{"compound": "ZnSnCTe", "space_group": "I2_12_12_1", "method": "PET-OMat-S (machine-learned potential)", "Hill shear modulus [GPa]": 34.43, "isotropic Young's modulus in the Voigt–Reuss–Hill (VRH) scheme [GPa]": 87.51}